DFT results

TiRhPtIn [I-4m2] by r2SCAN+SOC → heat of formation -0.8 eV atom⁻¹
PtPbS [Pca21] by LDA (remark: doubtful: it includes the strain energy of another functional's geometry) → heat of formation -0.4 eV atom⁻¹
HfTiNbN₃ [I4mm] by SG4 → density of states N(E) averaged over approximately EF ± 0.2 eV 0.389 states/eV per atom
LaZrTaO₆ [P-31c] by G0W0+BSE (remark: doubtful) → ground-state direct-exciton binding energy 0.783 eV, EX (lowest bright state) 5.684 eV, index of refraction n at a wavelength of 589 nm accounting for electron-hole attraction 2.086
Fe₂RuIn₃ [P4/mmm] by SevenNet-l3i5 (machine-learned potential) → heat of formation 0.3 eV atom⁻¹
SrAuP [P-6m2] by SevenNet-l3i5 (machine-learned potential) → GH 19.43 GPa, isotropic Young's modulus in the Voigt–Reuss–Hill (VRH) scheme 52.48 GPa, elastic constant C11 108.5 GPa, elastic constant C12 69.17 GPa, elastic constant C13 30.81 GPa, elastic constant C33 74.53 GPa
In₂Al₃P₅ [Imm2] by PET-MAD-S 1.6 (machine-learned potential) → GH 39.08 GPa, isotropic Young's modulus in the Voigt–Reuss–Hill (VRH) scheme 99.49 GPa, Hill-averaged Poisson ratio 0.273, estimated Vickers hardness (empirical correlation) 5.901 GPa, vL (polycrystal) 6.026 km/s, shear sound speed (polycrystalline) 3.368 km/s
Ba2Cu2SSe2 [C2/m] by PET-OMAD-S (machine-learned potential) → heat of formation -1.2 eV atom⁻¹
Au₄Ag₃ [I4/mmm] by LDA → density of states N(E) averaged over approximately EF ± 0.2 eV 0.308 states/eV per atom
AlGa3Se6 [P1] by PBEsol → heat of formation -0.6 eV atom⁻¹
MgCd7SSe7 [P3m1] by PET-OMAD-S (machine-learned potential) → heat of formation -0.7 eV atom⁻¹
KRb₃Pd₂H₄ [Amm2], -0.8% [010] uniaxial strain by MACE-MPA-0 (machine-learned potential) (remark: without LO-TO splitting) → highest-frequency Γ mode without LO–TO splitting 1687 1/cm
Re₂NiSn₃ [Cmmm] by SevenNet-0 (machine-learned potential) → largest normal-mode wavenumber at the simulation cell's Brillouin-zone center 203.3 1/cm
A15 V₃Ir, biaxially strained by +3.6% in the (111) plane by r2SCAN → calculated Eg 0.0 eV [experimental value: unstrained V3Ir (A15, Pm-3n): band gap 0 eV (a metal, no gap)]
HBr phase III [Cmc21], at 1 GPa by SCAN0 → calculated lowest direct bandgap 6.980 eV
Li₂InAsS₄ [I-42m] by HSE06 → calculated lowest direct bandgap 1.723 eV